Computed values

Task: estimate the rev-vdW-DF2 result for substitutional Mo on the Ta site (site 2 of 2) in TaIr (space group Pmma, no. 51) (1 in 12).
Answer: mean density of states in a window of roughly ±0.4 eV centred on EF 0.743 states/eV per atom

Task: estimate the r²SCAN result for Ti2IrGe2 (space group P4/mnc, no. 128).
Answer: mean density of states in a window of roughly ±0.4 eV centred on EF 0.639 states/eV per atom

Q: What does r²SCAN give for a neutral Al antisite on the Zr site (14-fold site) in Zr6FeAl2 (space group P-62m, no. 189) (27-atom cell)?
A: The mean density of states in a window of roughly ±0.4 eV centred on EF is 0.916 states/eV per atom.

Q: What does MS2 give for TiMnFeAl (space group F-43m, no. 216)?
A: The mean density of states in a window of roughly ±0.4 eV centred on EF is 0.838 states/eV per atom, the DOS spin polarization near EF is -92.92 % and the maximum local spin moment is 2.617 μ_B.

Task: estimate the r²SCAN result for a neutral Au antisite on the In site (5-fold site) in BaAuIn3 (space group I4mm, no. 107) (25-atom cell).
Answer: mean density of states in a window of roughly ±0.4 eV centred on EF 0.432 states/eV per atom

Task: estimate the LDA result for Cu2GeSTe2 (space group Cm, no. 8).
Answer: mean density of states in a window of roughly ±0.4 eV centred on EF 0.325 states/eV per atom

Q: What does HSE give for Ba2AuCu3As4 (space group C222, no. 21)?
A: The mean density of states in a window of roughly ±0.4 eV centred on EF is 0.286 states/eV per atom.

Task: estimate the r2SCAN+D3(BJ) result for substitutional Al on the S site (3-fold site) in Sb2AsS2 (space group C2/m, no. 12) (5% Al).
Answer: mean density of states in a window of roughly ±0.4 eV centred on EF 0.123 states/eV per atom

Task: estimate the r²SCAN result for Fe substituting for Mo in Ta2Mo (space group C2/m) (1 in 12).
Answer: mean density of states in a window of roughly ±0.4 eV centred on EF 0.772 states/eV per atom

Task: estimate the r²SCAN result for a neutral N vacancy in La2NiN2 (space group I4/mmm) (25-atom cell).
Answer: mean density of states in a window of roughly ±0.4 eV centred on EF 0.326 states/eV per atom

Q: What does LDA give for substitutional Ir on the Co site (next to 9 Co and 3 Mo) in MoRu6Co3 (space group P3m1, no. 156) (16.7% Ir)?
A: The mean density of states in a window of roughly ±0.4 eV centred on EF is 1.039 states/eV per atom, the DOS spin polarization near EF is -5.45 %, the total spin magnetic moment of the cell is 5.56 μ_B and the maximum local spin moment is 1.266 μ_B.

Q: What does SOGGA give for substitutional As on the Ge site in ordered Hf0.5Ti4.5Ge3 (space group P312, no. 149) (1 in 12)?
A: The mean density of states in a window of roughly ±0.4 eV centred on EF is 0.785 states/eV per atom.

Q: What does r2SCAN+SOC give for a neutral native Al interstitial in La2Ir3PdAl4 (space group P-4m2, no. 115) (40-atom cell)?
A: The mean density of states in a window of roughly ±0.4 eV centred on EF is 0.571 states/eV per atom.

Task: estimate the r²SCAN result for BaRh2GaAs (space group I4mm).
Answer: mean density of states in a window of roughly ±0.4 eV centred on EF 0.314 states/eV per atom

Task: estimate the r²SCAN result for substitutional Si on the Ge site (4-fold site) in La2Zn4SnGe3 (space group C222, no. 21) (1 in 9).
Answer: mean density of states in a window of roughly ±0.4 eV centred on EF 0.366 states/eV per atom

Q: What does LDA give for substitutional Pb on the In site (6-fold site) in a sheet of In3Se4 (1 in 12)?
A: The mean density of states in a window of roughly ±0.4 eV centred on EF is 0.182 states/eV per atom.

Task: estimate the r²SCAN result for substitutional Pd on the Co site in CsCl-type CoSi (space group Pm-3m, no. 221) (1 in 16).
Answer: mean density of states in a window of roughly ±0.4 eV centred on EF 0.395 states/eV per atom, DOS spin polarization near EF -47.29 % and maximum local spin moment 1.005 μ_B

Task: estimate the LDA result for substitutional Al on the Si site (site 5 of 5) in Sn3Si5C6Ge2 (space group P1, no. 1) (1 in 10).
Answer: mean density of states in a window of roughly ±0.4 eV centred on EF 0.048 states/eV per atom

Q: What does vdW-DF-C09 give for substitutional Zr on the Al site in Pt3Al (space group P4/mbm, no. 127) (1 in 8)?
A: The mean density of states in a window of roughly ±0.4 eV centred on EF is 0.563 states/eV per atom.

Task: estimate the r2SCAN+SOC result for Pt3Cu16Au2Zn3 (space group P1, no. 1) (close pair).
Answer: mean density of states in a window of roughly ±0.4 eV centred on EF 0.337 states/eV per atom

Q: What does BEEF-vdW give for La4Fe4Si3Ge5 (space group Cm, no. 8)?
A: The mean density of states in a window of roughly ±0.4 eV centred on EF is 0.606 states/eV per atom.

Task: estimate the LDA result for a neutral Zr antisite on the Nb site in Zr3NbAl2C2 (space group P3m1, no. 156) (32-atom cell).
Answer: mean density of states in a window of roughly ±0.4 eV centred on EF 0.418 states/eV per atom

Q: What does r²SCAN give for a neutral Al monovacancy (site 3 of 3) in Ag7Al3 (space group P1, no. 1) (30-atom cell)?
A: The mean density of states in a window of roughly ±0.4 eV centred on EF is 0.277 states/eV per atom.

Q: What does optPBE-vdW give for substitutional Hf on the Zr site (site 1 of 2) in ordered Zr0.6Ti0.4N (space group C2/m, no. 12) (1 in 15)?
A: The mean density of states in a window of roughly ±0.4 eV centred on EF is 0.391 states/eV per atom.